Computed values

La2Pd4Sb3P (P-4m2, No. 115)
functional: r2SCAN
states at Fermi level with spin-orbit coupling: 0.33 per eV per atom

Sc4Hf2Zr (Immm, No. 71)
functional: r2SCAN
states at Fermi level with spin-orbit coupling: 0.83 per eV per atom
cohesive energy with spin-orbit coupling: 4.76 eV/atom

Hf7Bi (I4/mmm, No. 139)
functional: r2SCAN
states at Fermi level with spin-orbit coupling: 0.92 per eV per atom

Ca2Pt4AgGa3 (P-4m2, No. 115)
functional: r2SCAN
states at Fermi level with spin-orbit coupling: 0.37 per eV per atom

Sc2AuSe (R-3m, No. 166)
functional: r2SCAN
states at Fermi level with spin-orbit coupling: 0.51 per eV per atom

SrAu9Zn2 (I41/amd, No. 141)
functional: r2SCAN
states at Fermi level with spin-orbit coupling: 0.32 per eV per atom

BaLa3Ir (C2/m, No. 12)
functional: r2SCAN
states at Fermi level with spin-orbit coupling: 0.87 per eV per atom

BaPuPt2As2 (P-3m1, No. 164)
functional: r2SCAN
states at Fermi level with spin-orbit coupling: 0.53 per eV per atom

Ti2Ni9Sb (P4/mmm, No. 123)
functional: r2SCAN
states at Fermi level with spin-orbit coupling: 0.38 per eV per atom

TiCoIrGa (F-43m)
functional: r2SCAN
states at Fermi level with spin-orbit coupling: 0.30 per eV per atom

Ba4CaPa3O12 (Im-3m, No. 229)
functional: r2SCAN
states at Fermi level with spin-orbit coupling: 0.66 per eV per atom

HfV5Ga6 (Cmmm, No. 65)
functional: r2SCAN
states at Fermi level with spin-orbit coupling: 0.40 per eV per atom

Hf3ZrZn8 (P3m1)
functional: r2SCAN
states at Fermi level with spin-orbit coupling: 0.41 per eV per atom
cohesive energy with spin-orbit coupling: 3.25 eV/atom

Y3IrPt2Zn3 (P-62m, No. 189)
functional: r2SCAN
states at Fermi level with spin-orbit coupling: 0.55 per eV per atom
cohesive energy with spin-orbit coupling: 4.61 eV/atom

RhIrPd2 (R3m, No. 160)
functional: r2SCAN
states at Fermi level with spin-orbit coupling: 1.23 per eV per atom

Ba3SrSn12 (Pmm2)
functional: r2SCAN
states at Fermi level with spin-orbit coupling: 0.38 per eV per atom

Fe2Pt8Ag (C2/m, No. 12)
functional: r2SCAN
states at Fermi level with spin-orbit coupling: 0.66 per eV per atom

YW2Si2C (P4/mmm, No. 123)
functional: r2SCAN
states at Fermi level with spin-orbit coupling: 0.38 per eV per atom
cohesive energy with spin-orbit coupling: 6.40 eV/atom

Ca2Au4Zn3Ga (P-4m2, No. 115)
functional: r2SCAN
states at Fermi level with spin-orbit coupling: 0.38 per eV per atom

Rh9Ir2Zn (P4/mmm, No. 123)
functional: r2SCAN
states at Fermi level with spin-orbit coupling: 1.05 per eV per atom
cohesive energy with spin-orbit coupling: 5.20 eV/atom

Ba2PtSb2 (C2/m, No. 12)
functional: r2SCAN+rVV10
states at Fermi level with spin-orbit coupling: 0.37 per eV per atom

Sc4IrPt2Zn (R-3m, No. 166)
functional: r2SCAN
states at Fermi level with spin-orbit coupling: 0.47 per eV per atom
cohesive energy with spin-orbit coupling: 5.32 eV/atom

Ba2Ir2In (Immm, No. 71)
functional: r2SCAN
states at Fermi level with spin-orbit coupling: 0.59 per eV per atom

CaPtZn2 (Pnma, No. 62)
functional: r2SCAN
states at Fermi level with spin-orbit coupling: 0.43 per eV per atom
cohesive energy with spin-orbit coupling: 3.21 eV/atom

Sc2Ru3Sn (P-3m1, No. 164)
functional: r2SCAN
states at Fermi level with spin-orbit coupling: 0.69 per eV per atom

Ni4PdPt3 (P4mm, No. 99)
functional: r2SCAN
states at Fermi level with spin-orbit coupling: 0.94 per eV per atom

La2Mg4IrAu (Amm2, No. 38)
functional: r2SCAN
states at Fermi level with spin-orbit coupling: 0.51 per eV per atom

Sc2Pt3 (Fdd2, No. 43)
functional: r2SCAN
states at Fermi level with spin-orbit coupling: 0.39 per eV per atom
cohesive energy with spin-orbit coupling: 5.84 eV/atom

FrAuSn2 (Cmcm, No. 63)
functional: r2SCAN
states at Fermi level with spin-orbit coupling: 0.20 per eV per atom

Cs2HgP2S6 (R-3m)
functional: r2SCAN+rVV10
states at Fermi level with spin-orbit coupling: 0.10 per eV per atom

TiWCr (I4mm)
functional: r2SCAN
states at Fermi level with spin-orbit coupling: 0.98 per eV per atom
cohesive energy with spin-orbit coupling: 5.15 eV/atom

MgCu4Au5 (P4/mmm, No. 123)
functional: r2SCAN
states at Fermi level with spin-orbit coupling: 0.28 per eV per atom